First-principles data

- orthorhombic KCr2H7 [Amm2]: DFT (r2SCAN) largest atomic moment 2.12 μB, magnetisation 0.00 T, lead of parallel spins over the best other order -48 meV per magnetic atom
- tetragonal SrPd2B2C [I4/mmm]: DFT (r2SCAN) density 6.89 g/cm³, energy above competing phases 43 meV/atom, cohesive energy 5.43 eV/atom, states at Fermi level 0.25 per eV per atom
- monoclinic Cs2GeSe4 [C2/m]: DFT (r2SCAN) density 4.16 g/cm³, energy above competing phases -19 meV/atom, cohesive energy 3.13 eV/atom; vs lab value: Cs2GeSe4 (monoclinic): density = 4.34 g/cm³ (single crystal, calculated from X-ray cell)
- Cu4SiAs3P5 [P-1]: hybrid DFT (HSE06) computed least direct gap 1.94 eV, energy above competing phases 21 meV/atom
- orthorhombic MnO [Cmc21]: r²SCAN+U computed least direct gap 1.08 eV
- BaHgO2 [P63/mmc]: HSEsol net magnetic moment 0.00 μB/atom
- OsTa3S6 [P6322]: DFT (r2SCAN) volume 17.1 Å³/atom
- Ni3Ga [Pm-3m]: DFT (LDA) formation energy -0.33 eV/atom